Relaxed structures from a DFT study of the reaction Si3H8* → SiH3SiHSiH3* + H* on Si-terminated C54-TiSi2(111) precovered with 3.9 (Cp) per nm²

They can include metastable forms and reference structures, such as a clean host or a free molecule. Learned potentials proposed many of the starting structures, and made any amorphous part.

A slab (C35H35Si64Ti32), relaxed in rev-vdW-DF2 with the first 40 atoms held:
166
Lattice="13.9682 0 0 -5.9337 13.0041 0 0 0 27.5" pbc="T T F"
Si 10.981 0.555 6
Si 1.509 2.181 6
Si 6.006 3.806 6
Si 10.502 5.432 6
Si 1.03 7.057 6
Si 5.526 8.683 6
Si -3.946 10.308 6
Si 0.551 11.934 6
Si 8.08 1.548 6.934
Si -1.392 3.174 6.934
Si 3.104 4.799 6.934
Si 7.601 6.425 6.934
Si -1.871 8.05 6.934
Si 2.625 9.676 6.934
Si 7.122 11.301 6.934
Si -2.35 12.927 6.934
Ti 13.449 0.798 7.256
Ti 3.977 2.423 7.256
Ti 8.473 4.049 7.256
Ti -0.999 5.674 7.256
Ti 3.498 7.3 7.256
Ti 7.994 8.925 7.256
Ti -1.478 10.551 7.256
Ti 3.019 12.176 7.256
Ti 6.051 0.165 8.19
Ti 10.548 1.791 8.19
Ti 1.076 3.416 8.19
Ti 5.572 5.042 8.19
Ti 10.068 6.667 8.19
Ti 0.597 8.293 8.19
Ti 5.093 9.918 8.19
Ti -4.379 11.544 8.19
Si 1.948 1.04 8.512
Si 6.445 2.666 8.512
Si 10.941 4.291 8.512
Si 1.469 5.917 8.512
Si 5.965 7.542 8.512
Si -3.506 9.168 8.512
Si 0.99 10.793 8.512
Si 5.486 12.419 8.512
Si 8.502 0.455 9.447
Si 8.021 5.342 9.449
Si 7.543 10.223 9.444
Si 12.981 2.083 9.45
Si 3.515 3.692 9.451
Si -1.458 6.962 9.451
Si 3.052 8.568 9.461
Si -1.932 11.829 9.457
Si 4.355 1.278 9.732
Si 8.841 2.913 9.725
Si -0.645 4.553 9.714
Si 3.856 6.154 9.724
Si 8.371 7.815 9.728
Si -1.108 9.406 9.723
Si 3.383 11.042 9.741
Si 7.893 12.666 9.74
Si 5.468 8.804 10.536
Si 10.907 0.658 10.595
Si 1.446 2.292 10.551
Si 5.96 3.929 10.55
Si 10.441 5.536 10.578
Si 0.955 7.144 10.559
Si 0.467 12.033 10.607
Si -3.97 10.431 10.671
Ti 6.829 1.527 11.097
Ti 11.3 3.153 11.122
Ti 1.855 4.758 11.144
Ti 6.332 6.406 11.123
Ti 1.344 9.633 11.13
Ti -3.134 8.014 11.171
Ti 5.876 11.277 11.167
Ti -3.588 12.943 11.151
Ti 13.343 0.843 11.915
Ti 3.947 2.468 11.915
Ti 8.433 4.11 11.929
Ti -1.096 5.73 11.947
Ti 3.421 7.366 11.903
Ti -1.548 10.627 11.877
Ti 2.885 12.27 11.908
Ti 7.89 8.991 11.96
Si -0.197 3.346 12.129
Si 9.312 1.734 12.227
Si 4.302 5.001 12.233
Si 8.808 6.599 12.162
Si -0.724 8.272 12.222
Si 3.723 9.933 12.246
Si 8.42 11.499 12.238
Si 4.872 0.084 12.283
Si 6.11 3.462 12.902
Si 1.132 6.879 12.922
Si 5.545 8.49 12.879
Si 1.592 1.923 12.998
Si 11.1 0.29 13.149
Si 10.626 5.182 13.136
Si 0.702 11.509 13.181
Si -4.047 9.737 13.295
H -1.657 10.704 13.852
H 8.372 4.146 14.04
H 7.542 8.993 13.979
C 7.324 3.873 14.382
C -2.607 10.418 14.397
H 12.336 3.119 14.503
H 1.744 3.695 14.607
C 8.541 9.06 14.561
C 1.975 2.644 14.832
H 3.549 12.393 14.822
H 7.673 1.677 14.914
C -1.748 4.114 14.925
H 6.522 5.946 14.889
H 8.727 6.818 14.886
H -3.195 12.548 14.925
H 4.234 2.888 15.016
H -2.009 8.298 14.992
C 4.544 12.833 14.983
C 10.913 4.773 15.127
H 2.099 9.207 15.089
C 0.649 10.968 15.089
C 7.284 2.646 15.221
C 6.669 4.916 15.207
H -0.279 10.382 15.188
C 8.575 7.796 15.334
C -2.296 9.292 15.326
H 5.76 10.949 15.301
C -2.938 11.557 15.288
C 3.327 2.421 15.391
H 10.05 4.17 15.438
H 0.309 4.753 15.406
C -0.76 4.946 15.418
H 8.143 11.159 15.357
H 9.902 1.958 15.541
C 1.836 10.18 15.504
H -0.018 1.878 15.635
C 8.238 10.101 15.586
C 5.577 11.983 15.585
C 10.562 1.11 15.709
C 1.063 1.92 15.742
C 11.23 5.988 15.889
H -0.055 12.971 15.914
C -1.377 6.089 16.026
C 0.69 12.177 15.952
H 10.495 6.7 16.247
C 6.648 2.951 16.392
C 6.268 4.345 16.383
C 3.213 1.616 16.49
H -0.836 6.904 16.508
C 2.49 10.86 16.491
C 6.257 12.723 16.519
C 11.602 1.035 16.597
C 8.293 8.066 16.639
C -2.478 9.731 16.602
C -2.848 11.131 16.578
C 1.816 1.301 16.701
C 8.103 9.494 16.798
C 1.789 12.103 16.759
H 3.403 10.542 16.994
H 4.035 1.262 17.112
H 7.112 12.388 17.105
H 11.942 1.84 17.25
H 6.441 2.252 17.202
H 5.719 4.85 17.177
H 8.221 7.33 17.441
H 1.427 0.674 17.503
H -2.361 9.132 17.506
H -3.04 11.733 17.465
H 2.111 12.852 17.482
H 7.89 9.995 17.742
